Calculated properties

| Crystal | Space group | Functional | ρ [g/cm³] | Signed distance to the hull of all other phases (positive above) [meV atom⁻¹] | E<sub>coh</sub> [eV atom⁻¹] |
|---|---|---|---|---|---|
| strontium nitride fluoride | I4<sub>1</sub>/amd, no. 141 | DFT-r2SCAN | 4.57 | 17 | 4.37 |